Crystal; Space group; System; experimental value; Method; Remark; Result
Si3Ge2Sn; I-4m2; -2.4% uniaxial strain along [001]; -; GFN1-xTB (tight binding); -; cell volume per atom 23.9 A^3/atom
tetragonal molybdenum dioxide; -; -; -; DFT-r2SCAN; -; "density of states N(E) averaged over approximately E_F ± 0.2 eV 0.208 states/eV per atom; spin polarization around the Fermi energy 100 %; max. atomic spin moment m_s 1.365 μ_B"
hexagonal magnesium diboride; -; uniaxial strain ε = -1.5% along [11-20]; "MgB2 (P6/mmm): a = 3.084, c = 3.526 Å (polycrystal, undoped Fe-sheathed tape, minor MgO, XRD); unstrained MgB2 (AlB2 type, P6/mmm): density = 2.633 g/cm³ (powder, calculated from lattice constants, X-ray)"; DFT-r2SCAN; -; "c 3.522 angstrom; mass density 2.693 g/cc; average nearest-neighbor distance 1.999 angstrom; shortest bond length from Mg to its first coordination sphere 2.481 angstrom; d_max from Mg to its first coordination shell 2.505 angstrom; mean lateral strain ε_lat 0.174 %"
InCu2Sb; R-3m; -; -; DFT-r2SCAN; -; ΔE_f 0.20 eV per atom
WP; P-6m2; -; -; TPSS; -; density of states N(E) averaged over approximately E_F ± 0.4 eV 0.397 states/eV per atom
ordered GdCuGe0.5Sn0.5; P-6m2; -; -; DFT-PBEsol; -; incompressibility 85 GPa
ordered Sn0.25Si0.75; P3m1; uniaxial strain ε = -2% along [0001]; -; r2SCANh; doubtful; calculated minimum vertical band gap 0.675 eV
CuBiTiS4; Imma; in the unit cell of CuBiHfS4; -; PBEsol+DMFT; -; calculated energy band gap 0.00 eV
ordered GaSb0.5P0.5; P-4m2; -; -; MS-PBEl; -; cell volume per atom 24.7 A^3/atom
BaB2ZrO6; R-3; -; -; mBJ; -; calculated energy band gap 5.47 eV
ordered In0.5Ga1.5SSe2; P1; -; -; DFT-PBEsol; -; calculated energy band gap 1.06 eV
Cs2MnF2Cl4; I4/mmm; -; -; r2SCAN+rVV10; -; max. atomic spin moment m_s 2.671 μ_B
Au4SiP; R-3m; -; -; DFT-PBEsol; -; "basal-plane resistivity scaling figure of merit (ρ_0λ) 9.774 10⁻¹⁶ Ω m²; product of resistivity and electron mean free path along the c direction 11.28 10⁻¹⁶ Ω m²; Poisson's ratio (Voigt–Reuss–Hill average) 0.417; longitudinal wave velocity of the polycrystalline aggregate 3.511 km s⁻¹; polycrystalline shear wave velocity 1.327 km s⁻¹; θ_D^el 171.7 K"
TiWCoCu; Pmmm; -; -; HISS; -; "polycrystalline shear wave velocity 2.638 km s⁻¹; θ_D^el 374.2 K"
WMo2; P4/mmm; in the unit cell of TaMo2; -; DFT (LDA); -; density of states N(E) averaged over approximately E_F ± 0.2 eV 0.557 states/eV per atom
Mo2RuRh3Si2; I4mm; -; -; DFT-r2SCAN; -; "a-axis lattice constant 3.946 angstrom; c 13.85 angstrom; mass density 10.13 g/cc; average nearest-neighbor distance 2.534 angstrom; shortest bond length from Ru to its first coordination sphere 2.449 angstrom; d_max from Ru to its first coordination shell 2.449 angstrom"